DFT results

Task: estimate the GFN1-xTB (tight binding) result for tetragonal ordered Sn0.5Ge0.5 (space group I-4m2, #119) (+2.4% [110] uniaxial strain).
Answer: energy relative to the unstrained cell 3.673 meV/atom and uniaxial stress, positive in tension 2.354 GPa

Q: What does DFT (PBEsol) give for tetragonal TiZrSr2O6 (space group P4/mmm, #123) (lattice fixed to that of Ca2ZrTiO6)?
A: The mean distance to the nearest neighbour is 2.115 Å and the mean distance from the Sr site to its 12 nearest neighbours is 2.815 Å.